DFT results

HSE06@PBE gives an isolated sheet of Sn$_3$GeS$_4$Se$_4$ a calculated band gap of 1.22 eV. HSE06@PBE gives an isolated sheet of MoSeTe (space group R3m) (3 layers thick) (remark: doubtful) an ionization energy of 5.58 eV. LDA predicts that the (0 1 0) surface plane of TiNbO$_4$ (space group Cmmm) (10.0-Å-thick slab) has a density of states within about 0.2 eV of the Fermi level of 0.555 states/eV per atom. PBEsol gives CdInAlO$_4$ (space group Imma) a lattice constant a of 6.016 Å, a lattice constant b of 6.359 Å and a lattice constant c of 8.881 Å. PBE gives the (11$\bar{2}$0) surface plane of FeTaN$_2$ (space group P$\bar{6}$m2) (8.8-Å-thick slab) a work function of 3.99 eV. PBEsol gives O at the B position (site 1 of 2) in NbMoB$_4$ (space group Pmmm) (on 1 of 16 sublattice sites) a substitution energy of 0.17 eV. rSCAN gives Li$_2$TaNbO$_6$ (space group R3) (remark: doubtful: it includes the strain energy of another functional's geometry) an energy of formation of -2.88 eV/atom. PBEsol predicts that a neutral H interstitial defect in CoPtSi$_2$ (space group Pmn2$_1$) (supercell size: 32 atoms) has a largest shift of a host atom of 0.144 Å. PBEsol gives the (11$\bar{2}$0) surface plane of Si$_3$C (space group R3m) (9.9-Å-thick slab) a surface energy of 0.97 J/m2. PBE gives Ag at the Na position in NaLi$_7$O$_4$ (space group P$\bar{4}$3m) (on 1 of 4 sublattice sites) a substitution energy of 2.25 eV. PW91 predicts that the (11$\bar{2}$0) surface plane of PdAgCuIn (space group P3m1) (7.6-Å-thick slab) has a work function of 4.15 eV. LDA predicts that Fe$_3$Au$_5$ (space group P2/m) has a volume of 14.9 Å³/atom.